Simulation summary

In5P3Sb2 in C2 by PET-OMAD-S (machine-learned potential) => θD from the mean sound velocity 235.0 K
Mg6 S4 Se1 Te1 in P1 by HSE06 => theoretical energy gap 3.46 eV